{"formula": "zero-bias MIM junction of FE Hf0.5Zr0.5O2(001) (Pca2_1) with W(110) on both sides", "case": "8 cation planes thick, ordered alloy, bcc W strained to fit the film, abrupt single-domain model, polarization counted from cubic fluorite, with Mo in place of all the outermost cations and 1 O added for each outermost cation at its top interface", "xc": "PBEsol on r2SCAN+rVV10 geometries", "remark": "not checked against measurements; sensitive to spin; such voltages were far off in lab checks, mostly with the wrong sign", "built-in bias from the top-minus-bottom electron barrier difference at zero electric displacement [V]": 0.35}